NiMgGe [Pnma, no. 62], monocrystalline with (010) top facet, current flow in the plane of that facet and normal to [100], zero surface specularity; r2SCAN + a Boltzmann size-effect model (remark: not checked against measurements; its bulk resistivity comes from a calculation that missed its lab check); resistivity at 295 K for a film thickness of 5 nm 30.3 uOhm cm; resistivity at 295 K for a film thickness of 10 nm 24.4 uOhm cm; resistivity at 295 K for a film thickness of 20 nm 20.9 uOhm cm